Computed values

crystal & system & theory & remark & infrared intensity (per cell, field normal to the surface) [km/mol] \\
\hline
SiO$_2$(101) (α-cristobalite, 4.9 single silanols/nm²) & band of the bend of OH bonded to Si (mixed with the Si-O stretch of OH bonded to Si; motion of the slab's own bonds; 2 modes per cell) at the reacting site before the step O-H* + SiMe3(NMe2) → O-SiMe3* + HNMe2, simulation cell of 1.6 nm² & DFT-PBEsol & not checked against measurements & 17 \\